BeZn4S5 [I-4m2] / r2SCAN / electron band mass 0.23 m_0
Na2CaSnCl6 [R3, no. 146] / TASK (remark: doubtful) / electron band mass 4.93 m_0
Ag2HfI6 [R-3, no. 148] / r2SCAN (remark: doubtful) / electron band mass 0.93 m_0
AgGaSnO4 [I-4, no. 82] / r2SCAN+D3(BJ) / electron band mass 0.31 m_0
gallium orthotantalate [Cmmm, no. 65] / WC / electron band mass 0.60 m_0
Sr3CaSO3 [Pm-3m, no. 221] / rSCAN / electron band mass 0.49 m_0
GaAsO4 [I41/amd] / HSE06 / electron band mass 0.25 m_0
Cd2HgMgSSe3 [Pm, no. 6] / HISS / electron band mass 0.14 m_0